DFT results

L10 CoPt (P4/mmm), (110) surface, 9.4 Å film by DFT-PBEsol => γ$_{surf}$ 2.6 J/m²
(100) orthorhombic Cu$_2$O$_3$Sr surface (Cmmm), 3.9 Å thick film by DFT (LDA) (remark: doubtful: it includes the strain energy of another functional's geometry) => γ$_{surf}$ 1.3 J/m²